First-principles data

Q: What does r2SCAN give for monoclinic RbBa2AgHg2Se2S2F2 in No. 12?
A: The bulk modulus K is 31 GPa.

Task: estimate the r²SCAN+U result for Ga2Mo3O12 in P2/c.
Answer: bulk modulus K 137 GPa

Task: estimate the r²SCAN+D4 result for tetragonal ordered Pa2Se0.5S0.5 in No. 129.
Answer: cell volume per atom 23.6 A^3/atom

Task: estimate the r2SCAN result for rhombohedral cesium zirconium arsenide (CsZr2As3) in No. 166.
Answer: density ρ 5.70 g cm⁻³, E_hull (compound itself excluded from the hull) 190 meV/atom, cohesive energy Ec 4.34 eV per atom and electronic density of states at the Fermi level N(EF) 0.17 per eV per atom

Task: estimate the r2SCAN result for orthorhombic ordered MoSe0.5S1.5 in No. 62.
Answer: magnetization M 0.00 μ_B/atom

Q: What does HSE06 give for rhombohedral ordered Cd0.2Zn0.8Te in No. 160?
A: The theoretical lowest direct bandgap is 1.90 eV and the theoretical Eg (with SOC) is 1.59 eV.

Q: What does r2SCAN give for the (011) surface of ScPt2In2 in Pmmn?
A: The surface energy is 1.12 J/m2.

Q: What does r2SCAN give for triclinic Cs8Zr4Ti12O35Te in No. 1?
A: The density ρ is 4.07 g cm⁻³, the E_hull (compound itself excluded from the hull) is 49 meV/atom and the cohesive energy Ec is 6.19 eV per atom.